First-principles data

crystal  space group  method  states at the Fermi level [per eV per atom]
Hf3Zn3N  Fd-3m  r2SCAN meta-GGA  0.46